PBEsol on HSE06 geometries gives the germanium–hydrogen complex (Ge_Al–H_i) in α-alumina [R-3c] (-1 charge state, S = 1/2, symmetry close to C3) a total net spin on aluminum atoms of 0.02 electrons, a total net spin on germanium atoms of 0.43 electrons, a total net spin on hydrogen atoms of 0.07 electrons and a total net spin on oxygen atoms of 0.48 electrons.